Computed values

Crystal; Space group; Theory; Remark; E_form [eV atom⁻¹]; experiment
TiAgSn; #216; DFT-PBEsol; not the ground state; 0.04; -
La2CuAgPt4Zn4; #10; SevenNet-0 (machine-learned potential); -; -0.67; -
In7P2As4Sb; #160; DFT-HSE06; -; -0.31; -
ordered In0.2Al0.8N; #44; DFT-r2SCAN; -; -1.32; -
SrCaAuP; #216; rSCAN; -; -1.01; -
SrCu2P; I-4m2; DFT-PBEsol; -; -0.41; -
Al2C; #164; DFT-PBEsol; -; -0.02; -
Ba2ZnAl7; P-4m2; DFT (LDA); -; -0.27; -
LaPdBi2; #129; SevenNet-l3i5 (machine-learned potential); -; -0.74; -
NbWCN; #38; DFT-HSE06; -; -0.64; -
Sr3CaTa2O9; #164; MACE-MPA-0+D3(BJ) (machine-learned potential); -; -3.25; -
Cd4LaY; #216; DFT-r2SCAN; -; -0.35; -
InB3AsPSb2; P1; PET-OMat-S (machine-learned potential); -; 0.28; -
Be2Zn2Se3Te; #160; WC; doubtful: it includes the strain energy of another functional's geometry; -0.58; -
ZrTa3Al2; #42; r2SCAN+SOC; -; -0.23; -
Cs2Sn2BrCl5; Cm; DFT (LDA); doubtful: it includes the strain energy of another functional's geometry; -1.55; -
NbTaW2Si2; #42; MS-B86bl; -; -0.32; -
Au2Ag3; Immm; TM; -; -0.05; -
Pd2NiSn4; R-3m; DFT-PBEsol; -; -0.40; -
TiNbAgAl5; #123; DFT (LDA); doubtful: it includes the strain energy of another functional's geometry; -0.22; -
CaOBr; #12; DFT (LDA); doubtful: it includes the strain energy of another functional's geometry; -2.29; -
MgZn2O3; #186; DFT-r2SCAN; -; -2.04; -
SrBr2; #62; r2SCAN+D3(BJ); -; -2.63; SrBr2 (P4/n): formation enthalpy -717.97 kJ/mol (298 K)
Sr2Au; #225; PET-OMAD-S (machine-learned potential); -; -0.47; -